Simulation summary

AlRuC (space group #11) by RPA@r2SCAN -> formation enthalpy 0.38 eV per atom
NiFePd2Co6 (space group #38) by PBEsol+DMFT -> largest lasting magnetic moment of any d shell in the paramagnetic regime 2.334 μB, maximum short-time (τ = 0) d-shell moment 2.664 μB
SnAl2ZnN4 (space group #6), (001) plane strained biaxially by -1% by HSE06@PBE -> calculated direct band gap 2.261 eV
Ga2S3 (space group Cm), +1.6% uniaxial strain along [001] by LMBJ -> conduction-band effective mass 0.49 mₑ